Simulation summary

| Formula | Space group | System | Functional | Remark | Bader charge on Bi for defect charge state q = +3 [e] | Bader charge on Bi for defect charge state q = +1 [e] | Bader charge on Bi for defect charge state q = -5 [e] |
|---|---|---|---|---|---|---|---|
| PbZrO3 | Pbam | Bi on Pb's site, on the 4h site with 8 O neighbours at a mean 2.73 Å | r2SCAN | this charge state isn't settled | 1.94 | 1.93 | -0.82 |